Computed values

[PET-OMat-S (machine-learned potential)] In₅GaTe₅Se, freestanding sheet: enthalpy of mixing from the two-dimensional end members In₅GaSe₆ and In₅GaTe₆ of the same structure type = 11.64 meV/atom